Formula & Symmetry & Case & Functional & Remark & Result \\
\hline
ordered Ge0.5SiSn0.5C & No. 156 & - & SevenNet-0 (machine-learned potential) & - & average volume per atom 16 Å3/atom \\
Li2PdO2(010) & No. 71 & 7.6 Å thick film & HSE06@PBE & - & calculated Eg (direct) 3.193 eV \\
β-NiH(110) & - & 5.3 Å thick film & revPBE & doubtful & N(E) within ~0.2 eV of EF 0.669 states/eV per atom \\
GeSi2N4 & No. 6 & neutral Si vacancy defect (site 3 of 4), 28-site supercell & GGA-PBEsol & doubtful & net spin magnetic moment per cell 4 μ_B; maximum spin magnetic moment on a single atom 0.607 μ_B \\